Computed values

With HSE06, we obtain for B8 Nb7 Ru6 [#175] (cell and coordinates from the r²SCAN meta-GGA) a ballistic conductance per unit area across the (0001) plane of 0.465 ×10¹⁵ S/m², a ballistic conductance per unit area across the (10-10) plane of 0.186 ×10¹⁵ S/m², a ballistic conductance per unit area across the (11-20) plane of 0.183 ×10¹⁵ S/m² and a ballistic conductance per unit area across the (10-11) plane of 0.445 ×10¹⁵ S/m². Calculations on Ni2 Se1 Ta1 Te1 [#62] (geometry optimized at the r²SCAN level, axis convention b < a < c) with r2SCAN + spin-orbit coupling (remark: without dispersion, so weakly bound layers or chains may lie too far apart) yield a ballistic conductance per unit area across the (001) plane of 0.0418 ×10¹⁵ S/m², a ballistic conductance per unit area across the (100) plane of 0.467 ×10¹⁵ S/m², a ballistic conductance per unit area across the (010) plane of 0.398 ×10¹⁵ S/m², a ballistic conductance per unit area across the (110) plane of 0.408 ×10¹⁵ S/m², a ballistic conductance per unit area across the (101) plane of 0.437 ×10¹⁵ S/m² and a ballistic conductance per unit area across the (011) plane of 0.391 ×10¹⁵ S/m². With r2SCAN, we obtain for CsCl-type YTl [Pm-3m] (r2SCAN structure) a ballistic conductance per unit area across the (001) plane of 0.378 ×10¹⁵ S/m², a ballistic conductance per unit area across the (110) plane of 0.400 ×10¹⁵ S/m² and a ballistic conductance per unit area across the (111) plane of 0.396 ×10¹⁵ S/m². With LAK, we obtain for B6 Os8 Y3 [#69] (r2SCAN-optimized geometry with lattice parameters a < b < c) a ballistic conductance per unit area across the (001) plane of 0.461 ×10¹⁵ S/m², a ballistic conductance per unit area across the (100) plane of 0.484 ×10¹⁵ S/m², a ballistic conductance per unit area across the (010) plane of 0.417 ×10¹⁵ S/m², a ballistic conductance per unit area across the (110) plane of 0.469 ×10¹⁵ S/m², a ballistic conductance per unit area across the (101) plane of 0.482 ×10¹⁵ S/m² and a ballistic conductance per unit area across the (011) plane of 0.445 ×10¹⁵ S/m². With HSE06, we obtain for A15 Mo3Sn (remark: not checked against measurements) a ballistic conductance per unit area across the (001) plane of 0.762 ×10¹⁵ S/m², a ballistic conductance per unit area across the (110) plane of 0.749 ×10¹⁵ S/m², a ballistic conductance per unit area across the (111) plane of 0.755 ×10¹⁵ S/m² and an orientation-averaged ballistic conductance per unit area of 0.756 ×10¹⁵ S/m². With r2SCAN + spin-orbit coupling, we obtain for YPtSn [Pnma] (r2SCAN structure, axes b < a < c) a ballistic conductance per unit area across the (001) plane of 0.291 ×10¹⁵ S/m², a ballistic conductance per unit area across the (100) plane of 0.302 ×10¹⁵ S/m², a ballistic conductance per unit area across the (010) plane of 0.505 ×10¹⁵ S/m², a ballistic conductance per unit area across the (110) plane of 0.451 ×10¹⁵ S/m², a ballistic conductance per unit area across the (101) plane of 0.298 ×10¹⁵ S/m² and a ballistic conductance per unit area across the (011) plane of 0.466 ×10¹⁵ S/m². Calculations on NbRh [P4/mmm] (r2SCAN structure) with r2SCAN (remark: the lattice has imaginary phonons at 295 K in one or more functionals) yield a ballistic conductance per unit area across the (001) plane of 1.17 ×10¹⁵ S/m², a ballistic conductance per unit area across the (100) plane of 1.18 ×10¹⁵ S/m², a ballistic conductance per unit area across the (110) plane of 1.28 ×10¹⁵ S/m², a ballistic conductance per unit area across the (101) plane of 1.31 ×10¹⁵ S/m² and a ballistic conductance per unit area across the (111) plane of 1.33 ×10¹⁵ S/m². Calculations on Al1 La1 [#63] (r2SCAN-relaxed structure, c < b < a) with r2SCAN + spin-orbit coupling yield a ballistic conductance per unit area across the (111) plane of 0.227 ×10¹⁵ S/m².